First-principles data

Compound & Space group & Theory & Result \\
\hline
Tl5BiSe4 & C2/m & r²SCAN shifted to the HSE06 gap with spin–orbit coupling & refractive index at 589 nm (at 18° from a) 4.18; refractive index at 589 nm (at 43° from c) 4.51; refractive index at 589 nm (along b) 4.61 \\
C$_{11}$H$_{12}$F$_2$O$_4$ & C2 & r²SCAN+rVV10 shifted to the HSE06 gap & refractive index at 589 nm (along b) 1.65; refractive index at 589 nm (at 22° from c) 1.66; refractive index at 589 nm (at 13° from a) 1.72 \\
Ca$_3$Ce$_2$HfN$_6$ & C2/m & r²SCAN shifted to the HSE06 gap & refractive index at 589 nm (perpendicular to the ab plane) 2.90; refractive index at 589 nm (along a) 3.39; refractive index at 589 nm (along b) 3.40 \\
K$_2$GeSe$_4$ & P2$_1$/c & r²SCAN+rVV10 shifted to the HSE06 gap & refractive index at 589 nm (at 15° from a) 2.31; refractive index at 589 nm (at 30° from c) 2.51; refractive index at 589 nm (along b) 2.52 \\